Calculated properties

SrMgPt2Sn(100) slab in I-4m2, 8.7-Å-thick slab by r2SCAN+D3(BJ)+SOC → DOS near EF (about ±0.2 eV) 0.493 states/eV per atom
LaYRhCu, slab cut parallel to the (110) plane, ~10 Å thick, outermost La replaced by Sc by HISS (remark: doubtful) → DOS near EF (about ±0.2 eV) 0.690 states/eV per atom
ScAuGa in P63/mmc by r2SCAN → DOS near EF (about ±0.2 eV) 0.509 states/eV per atom
Au2Cu8Si(100) slab in C2/m, 12.7-Å-thick slab by r2SCAN+SOC → DOS near EF (about ±0.2 eV) 0.278 states/eV per atom